First-principles data

## wurtzite gallium antimonide, (10-10) facet, 3.8 Å thick film
revPBE results
ionisation energy: 4.7 eV
expt.: GaSb (F-43m): ionisation energy = 4.76 eV

## Ge3N4 (space group I-43d), B substituting for Ge, 1 in 12
PET-OMat-S (machine-learned potential) results
substitutional energy: 0.0 eV

## ordered Sn0.5Ge0.5O2 (space group Cmmm), (010) facet, 6.6 Å thick film
PBEsol results
electron affinity: 6.4 eV

## Ge7Si (space group R3), neutral Ge vacancy (site 2 of 3), 32-atom cell, Ge-rich
PBE results
remark: doubtful: it includes the strain energy of another functional's geometry
defect formation enthalpy ΔHf: 0.4 eV

## Sr3ZrSn2O9 (space group Cmmm)
PW91 results
hole effective mass (harmonic mean over directions): 1.176 m₀

## fluorite-type Al2Cu, (111) facet, 9.9 Å thick film
LDA results
workfunction: 4.3 eV

## VWSi4 (space group C2/m)
MACE-MPA-0 (machine-learned potential) results
bulk elastic modulus: 239 GPa

## ordered AlAs0.5Sb0.5 (space group P3m1), neutral v_{Sb}, 36 atoms/cell
HSE06 results
theoretical largest Eg near the Fermi energy: 0.685 eV
theoretical energy gap between occupied and unoccupied states: 0.000 eV

## HfZrSnS6 (space group P3m1), Bi_{Zr}, 1 of 4 replaced
PBE+D3(BJ) results
substitutional energy: 5.0 eV

## Ti (space group Fm-3m), (110) surface, 7.2 Å film
MEAM (force field) results
E_surf: 2.3 J/m2
expt.: Ti (phase not stated): mean surface energy = 1.69 J/m² (at melting point)

## ordered Sn0.5Si0.5S0.5Te0.25Se1.25, freestanding sheet
PBEsol results
DOS within ~0.4 eV of EF: 0.186 states/eV per atom
ΔE_mix vs. isostructural 2D SnSiSSe3 and 2D SnSiSTe3: 13.39 meV atom⁻¹

## CrPI (space group R3m)
rev-vdW-DF2 results
formation energy per atom: 0.0 eV atom⁻¹

## Pt3NiAl4 (space group R3), Zn_{Ni}, 1 of 4 replaced
revPBE results
DOS within ~0.4 eV of EF: 0.151 states/eV per atom

## disilicon carbide (space group C222_1), (010) facet, 7.3 Å thick film
PBE results
remark: doubtful: the cells may differ in a second way, such as a distortion that only some of them made, so their differences needn't come from the stated change
workfunction: 4.5 eV

## Sb4S3Te3 (space group Cm)
PBEsol results
mean atomic volume: 28 A^3/atom

## W2Mo (space group Fmmm), (001) facet, 20.0 Å thick film
LDA results
E_surf: 3.8 J/m2